{"formula": "ZrO2(-111) (monoclinic, clean surface)", "case": "ordered monolayer of the carboxylic acid C12H24O2 (R-COOH → RCOO* + H*, R = undecyl, H* on a surface anion)", "xc": "BEEF-vdW on rev-vdW-DF2 geometries", "remark": "not checked against measurements; a small difference, which magnifies errors", "energy change per molecule added on taking the packing density from 2.25 to 4.51 per nm² (negative if energy is released) [eV]": -1.5}
{"formula": "bare Al(111)", "case": "ordered monolayer of the alkyne C14H26 (R-C≡CH → RCC* + ½ H2, R = dodecyl)", "xc": "BEEF-vdW on rev-vdW-DF2 geometries", "remark": "not checked against measurements; a thicker slab binds a little more weakly; a small difference, which magnifies errors", "energy change per molecule added on taking the packing density from 3.63 to 4.15 per nm² (negative if energy is released) [eV]": -0.9, "energy change per molecule added on taking the packing density from 4.15 to 4.84 per nm² (negative if energy is released) [eV]": 0.1}